Computed values

InGaZnO4 [P2/m], Si on Ga's site next to Si on Ga's site, Ga and Zn ordered in rows, charge +2, Ci but nearly C2h symmetry, local vibrational mode: the 6th highest of 8 / r2SCAN (remark: its lab check passed, but had no case like this) / isotope shift of the harmonic wavenumber (³⁰Si in place of ²⁸Si at both of the defect's Si): -6.4 cm-1
hydroxylated (101) face of α-cristobalite SiO₂ with 4.9 OH nm⁻² present as single silanols, band of the torsion of OH bonded to Si (mixed with the symmetric N-C stretch of CH3 bonded to N; the 2nd highest in wavenumber of 3 such; one mode per cell) at the reacting site after the step O-H* + SiMe2(NMe2)2 → O-SiMe(NMe2)2* + CH4, supercell cross-section 1.6 nm² / rev-vdW-DF2 (remark: such values missed their lab check in r2SCAN+rVV10; the product may have lower forms) / harmonic wavenumber: 923 cm-1